Calculated properties

1. TaMo2W3Al2 (C2), -1% biaxial strain in the (001) plane: EAM (force field) E(ε) − E(0) 5.021 meV/atom, average in-plane stress (σxx + σyy)/2 (tensile > 0) -4.829 GPa
2. Ni3Pt4Cu (P4/mmm), +2% uniaxial strain along [001]: EAM (force field) E(ε) − E(0) 1.154 meV/atom, σ (uniaxial, tension positive) 1.516 GPa
3. CSi5 (C222), +4.5% biaxial strain in the (010) plane: GFN1-xTB (tight binding) E(ε) − E(0) 34.59 meV/atom, average in-plane stress (σxx + σyy)/2 (tensile > 0) 6.618 GPa
4. TaSi2 (C2/m), -3% uniaxial strain along [001], other dimensions held: PET-OMAD-S (machine-learned potential) E(ε) − E(0) 11.04 meV/atom, σ (uniaxial, tension positive) -7.546 GPa